Calculated properties

compound; case; method; remark; mean static relative permittivity at constant strain; lowest principal static κ at fixed strain; intermediate principal static κ at fixed strain; largest principal static relative permittivity ε^S
tetragonal (P42/nmc) Hf0.5Zr0.5O2 with Ce on 12.5% of the cation sites; stress-free, one quasi-random Hf14Zr14Ce4O64 cell; HSE06 hybrid DFT; the same calculation in r2SCAN+rVV10 missed its lab check; 64.2; 20.2; 80.0; 92.2